TiNbSi (P31m) was studied in r2SCAN meta-GGA, where its D(E) averaged from about 0.4 eV below to about 0.4 eV above EF equals 0.748 states/eV per atom.
Ti7VC4 (R3m) was studied in PET-OMat-S (machine-learned potential), where its enthalpy of formation equals -0.64 eV atom⁻¹.